First-principles data

When NaYSe₂ [No. 164] is calculated with DFT (PBEsol), the lowest zone-center optical phonon frequency (negative if imaginary) is 97.28 1/cm, the isotropic average of the lattice thermal conductivity tensor at 300 K is 3.378 W/m·K, the 300 K lattice thermal conductivity (LTC) transverse to the c axis is 4.388 W/m·K, the κ_L along the c axis at 300 K is 1.358 W/m·K and the directionally averaged lattice thermal conductivity at 300 K without isotope scattering is 3.426 W/m·K.
We ran HSE06 hybrid DFT on Al₂B₅N₆P [No. 160] ((0001) biaxial strain, ε = +1.5%) and found that its calculated min. direct gap is 2.248 eV, its strain-induced change in total energy is 6.976 meV/atom and its average in-plane stress (tensile positive) is 9.107 GPa.
When Na2HgGeSSe3 [Cm] is calculated with r2SCAN meta-GGA, the largest normal-mode wavenumber at the simulation cell's Brillouin-zone center is 363.9 1/cm.
We ran HSE06 hybrid DFT on PtAu5 [Cmmm] (-2.4% biaxial strain in the (100) plane) and found that its N(E) within ~0.2 eV of E_F is 0.234 states/eV per atom, its strain-induced change in total energy is 5.793 meV/atom and its average in-plane stress (tensile positive) is -2.998 GPa.
We ran DFT (PBEsol) on Ag₂Pt₃ [No. 12] and found that its average volume per atom is 15.5 Å^3/atom.
We ran r²SCAN+rVV10 on TaLaMg₂O₆ [No. 148] (remark: doubtful) and found that its hole effective mass m_h* harmonically averaged over directions is 2.679 m_e.
When SrTiP2O8 [C2/m] is calculated with DFT (PBEsol), the formation energy from the elements is -2.79 eV per atom.
We ran HSE06 hybrid DFT on PdCaF₆ [No. 225] and found that its calculated band gap E_g is 4.42 eV.